clean RuAl(110) slab, surface Al atom (bonded to 6 Ru and 4 Al, and to C of the adsorbate; level with the adsorbate-free surface's top heavy atom) beside reacted Pt(MeCp)Me3 (split into C8H12Pt (on Al and Ru), CH3 (on Al and Ru) and H (on Ru)), coverage 1.00 per nm² by r2SCAN+rVV10 (remark: other products may be lower) -> shortest bond length Al-Ru 2.52 Å, longest bond length Al-Ru 2.61 Å, shortest bond length Al-Al 2.91 Å, longest bond length Al-Al 2.95 Å, bond length Al-C (to the adsorbate) 2.24 Å